| formula | symmetry | system | functional | remark | result |
|---|---|---|---|---|---|
| Zr5Te4 | I4/m | - | r²SCAN+SOC | - | density of electronic states g(E) within roughly 0.4 eV on either side of the Fermi level 0.632 states/eV per atom |
| rhombohedral Ga<sub>4</sub>Al<sub>3</sub>P<sub>7</sub> | R3 | oxygen substitutional on phosphorus (site 3 of 3), site fraction 1/21 | r2SCAN | doubtful | net spin magnetic moment per cell 0.251 μ_B; maximum local spin moment 0.010 μ_B |